DFT results

Formula; System; Theory; Remark; Result
GaN(101̄0)–VNi₂ interface; -; r2SCAN with HSE06 band edges; this method failed its lab check; "Schottky barrier Φ_n 0.74 eV; Schottky barrier Φ_p 2.41 eV"
P6₃/mmc Zn(0001) deposited on I4/mmm Rb₂HgO₂(001); -; r2SCAN+rVV10; -; "smallest cross-interface atomic separation 3.49 Å; dipole-induced potential shift at the interface 1.26 eV"
NiSi2 on Si(001), with segregated In; -; r2SCAN with HSE06 band edges; this method failed its lab check; "Schottky barrier Φ_n 0.30 eV; Schottky barrier Φ_p 0.82 eV"
R-3c Ti2O3(0001) on C2/m MnPS3(001); -; r2SCAN+rVV10 with HSE06 band edges; this method failed a lab check: a barrier's change between two metals on one substrate; "Schottky barrier Φ_n 0.90 eV; Schottky barrier Φ_p 2.09 eV"
Al-for-Ge/Si substitution at the C49-phase TiSi₂(010)/Si₀.₅Ge₀.₅(001) interface; 1.62×10¹⁴ per cm²; HSE06 hybrid DFT; "a nearly equal site gives another shift; an idealized interface; the same calculation in r2SCAN failed its lab check"; "impurity segregation energy (interface minus bulk Si₀.₅Ge₀.₅) -1.07 eV; segregation energy from bulk C49-TiSi₂ -0.28 eV; ΔE_part = E_bulk(C49-TiSi₂) − E_bulk(Si₀.₅Ge₀.₅) -0.79 eV; electron Schottky barrier height shift, doped minus undoped 0.29 eV"
R-3 CaSnO3(10-14) on P-4m2 InGaP2(112) [zincblende (110)]; -; r2SCAN+rVV10; -; "work of separation 1.39 J/m^2; smallest cross-interface atomic separation 1.90 Å; dipole-induced potential shift at the interface -0.53 eV"
P2₁/c La₂Si₂O₇(011) covered by Pm3̄m TbMg(100); -; r2SCAN+rVV10 with HSE06 band edges; "this method failed a lab check: a barrier's change between two metals on one substrate; 4f levels left out"; "Schottky barrier Φ_n 1.67 eV; Schottky barrier Φ_p 5.28 eV"
Al₃Sc(111) on a Ti-ended 211 MAX-structured Ti₂SnC(0001) substrate; -; r2SCAN+rVV10; -; "work of separation 3.55 J/m^2; effective work of adhesion min(W_sep, 2γ_metal) 3.00 J/m^2; equilibrium contact angle 0 degrees; interlayer distance at the interface 2.44 Å"
P6₃/mmc LiO(0001) deposited on C2/c Nb₂O₅(100); -; r2SCAN+rVV10; -; "work of separation 0.62 J/m^2; smallest cross-interface atomic separation 1.91 Å; dipole-induced potential shift at the interface -1.34 eV"
I4/mmm Ba₂SnO₄(001)/P4/nmm SnO(001) heterostructure; -; r2SCAN+rVV10 with HSE06 band edges; -; "valence band offset E_v(Ba₂SnO₄) − E_v(SnO) -1.13 eV; conduction band offset E_c(Ba₂SnO₄) − E_c(SnO) 3.05 eV"
monolayer MoSi2N4 on W(110); -; r2SCAN+rVV10; -; "rigid work of separation 0.430 J/m^2; equilibrium interlayer distance d_eq 3.419 Å; WF of the contact 4.900 eV; vacuum level shift on adding the 2D layer -0.946 eV"
P4₂/nmc ZrO₂(100)/F4̄3m CdSe(110) heterostructure; -; r2SCAN+rVV10 with HSE06 band edges; -; "valence band offset E_v(ZrO₂) − E_v(CdSe) -2.57 eV; conduction band offset E_c(ZrO₂) − E_c(CdSe) 1.73 eV"
Si(110)–Ni₄B₃ interface; -; r2SCAN with HSE06 band edges; this method failed its lab check; "Schottky barrier Φ_n 0.54 eV; Schottky barrier Φ_p 0.57 eV"
P3₂21 SiO₂(011̄1)/Pmc2₁ ScAlN₂(110) [wurtzite (10-10)] heterostructure; -; r2SCAN+rVV10 with HSE06 band edges; -; "valence band offset E_v(SiO₂) − E_v(ScAlN₂) -3.34 eV; conduction band offset E_c(SiO₂) − E_c(ScAlN₂) 0.31 eV"
Cd(0001) on an Al-ended 211 MAX-structured Ti₂AlC(0001) substrate; -; r2SCAN+rVV10; -; "work of separation 1.39 J/m^2; effective work of adhesion min(W_sep, 2γ_metal) 0.92 J/m^2; equilibrium contact angle 0 degrees; interlayer distance at the interface 2.48 Å"
PdSe₂ monolayer in contact with Bi(011̄2); -; r2SCAN+rVV10; -; "rigid work of separation 0.388 J/m^2; WF of the contact 4.068 eV; vacuum level shift on adding the 2D layer 0.374 eV"